We ran PET-OMAD-S (machine-learned potential) on Cd₆Mg₂S₃Se₅ [R3m] (remark: without LO-TO splitting) and found that its highest zone-center phonon frequency is 291 cm⁻¹. When PdHgPb₄ [I422] (+2% strain along the [001] axis, no transverse cell relaxation) is calculated with r²SCAN, the mean distance to the nearest neighbour is 3.075 Å, the shortest distance from Pd to its first shell of neighbours is 2.920 Å and the longest distance from Pd to its first shell of neighbours is 3.152 Å. When a sheet of HfSeTe is calculated with PW91, the electron affinity is 4.82 eV. When Hf₂Zr₂C₃N [R3̄m] (-1% equibiaxial strain in (0001)) is calculated with r²SCAN, the density of states within about 0.2 eV of the Fermi level is 0.142 states/eV per atom, the energy relative to the unstrained cell is 4.731 meV/atom and the mean in-plane stress, positive in tension is -5.908 GPa. When TaNbO₄ [P2₁/c] ((010) biaxial strain, ε∥ = -1.5%, ε⊥ = 0) is calculated with r²SCAN, the mean distance to the nearest neighbour is 1.982 Å, the shortest distance from O to its first shell of neighbours is 1.980 Å and the longest distance from O to its first shell of neighbours is 2.079 Å. We ran PBEsol on SnSi₅Ge₆ [C2] (uniaxially strained by +2% along [010]) and found that its volume is 22.6 Å³ per atom. We ran PBE on ScAlIn2O6 [R3] (-4.5% uniaxial strain along [0001], other dimensions held) and found that its calculated smallest direct gap is 2.462 eV. When Mg₃ZnO₄ [R3̄m] is calculated with r²SCAN, the energy relative to the P3m1 structure is -75.86 meV/atom. We ran r²SCAN on BaNi₂Nb₂O₉ [Cmc2₁] and found that its net magnetic moment is 0.21 μB per atom. We ran PW91 on InGaCuO₄ [R3m] and found that its density of states within about 0.2 eV of the Fermi level is 0.308 states/eV per atom, its spin polarisation near the Fermi level is -87.35 % and its largest spin moment on one atom is 0.605 μB. We ran LDA on AlGaO₃ [R3c] (+3.6% equibiaxial strain in (0001)) and found that its lowest optical phonon at the zone centre (negative if imaginary) is 185.3 cm⁻¹, its mean electronic relative permittivity is 3.890, its long-wavelength refractive index (mean over directions) is 1.972 and its birefringence (extraordinary less ordinary index) is -0.065. When Nb₃Co₃SnGeSi₂ [Pm] is calculated with PET-OMAD-S (machine-learned potential), the volume is 15.2 Å³ per atom. When NbMo3Se8 [Pmm2] is calculated with PBE+D3(BJ), the density of states within about 0.4 eV of the Fermi level is 0.279 states/eV per atom. When ScGaO₃ [R3̄] is calculated with SevenNet-0 (machine-learned potential), the formation energy is -2.69 eV per atom. We ran LDA on Sn2SSe [Amm2] and found that its volume is 23.5 Å³ per atom. When RuCu₂Al [R3̄m] is calculated with PET-OMat-S (machine-learned potential), the volume is 12.9 Å³ per atom.